DFT results

DFT-r2SCAN predicts that Ti5VPb2O [Cm] has a density of 8.196 g/cm³, a mean distance to the nearest neighbour of 2.263 Å, a lattice constant a of 10.05 Å, a lattice constant b of 6.114 Å, a lattice constant c of 4.752 Å and a β of the conventional cell of 91.81 °.